Experiment gives CdSnP2 (I-42d) a band gap of 1.17 eV (chalcopyrite, 298 K, direct) and a band gap of 1.17 eV (chalcopyrite). At the QSGW with the vertex level, chalcopyrite cadmium tin diphosphide shows a vertex-corrected QSGW band gap of 1.20 eV and a minimum direct band gap from QSGW with vertex corrections of 1.20 eV.
At the HSE06 level, CaBi2Te4 in R-3m shows a heat of formation of -0.69 eV/atom.
According to r²SCAN, SrMg4Ag2 in I4/mmm has a calculated VBM–CBM gap of 0.00 eV.
According to the study of doping limits (r2SCAN+rVV10, against HSE06's band edges), Cu<sub>2</sub>CdSiTeSe<sub>3</sub> in #8 has an n-type Fermi-level limit below E<sub>C</sub> of 0.68 eV and a p-type doping limit above the VBM of 0.02 eV.
According to the study of doping limits (r2SCAN, against HSE06's band edges), Ca3GaAs3 in Pnma has an n-type Fermi-level limit below E<sub>C</sub> of -0.12 eV and a p-type doping limit above the VBM of -0.26 eV.
At the r²SCAN level, TiReB in #63 (remark: −2.03 eV and −3.30 eV on other faces) shows a r²SCAN ΔE<sub>ads</sub>(N) of -2.09 eV.
According to r²SCAN, Y<sub>5</sub>Ir<sub>19</sub>P<sub>12</sub> in #189 has an average surface energy γ<sub>avg</sub> of the Wulff particle of 1.461 J m⁻², a percentage area of the main crystallographic form in the equilibrium habit of 36 %, a flatness of the equilibrium crystal habit of 1.16, an elongation of the equilibrium morphology of 1, a sphericity of the Wulff shape of 0.96 and a formation energy E<sub>f</sub> of 5 nm NPs of -0.714 eV/atom.
At the r²SCAN level, a neutral missing S atom in Y<sub>4</sub>SbS<sub>2</sub> in #63 (S-rich) shows a defect formation enthalpy ΔH<sub>f</sub> of 4.92 eV.